We ran HSE06 on interstitial Be in diamond cubic Si (space group Fd-3m) (net spin 0 μB at charge +2 and 1 μB at charge +1) (remark: such energies were too low in their lab check) and found that its vertical optical emission energy, conduction band to defect, charge +2 before capture is 0.70 eV, its vertical optical ionization energy, electron to the conduction band, initial charge state +1 is 0.86 eV, its vertical luminescence energy for valence-band hole capture, initial defect charge +1 is 0.28 eV and its vertical optical transition energy for hole ionization at q = +2 is 0.44 eV.